{"formula": "Si: silicon with 3 C and 2 N added, structure 7a702a", "xc": "PBEsol", "E − E_start [eV]": -0.74}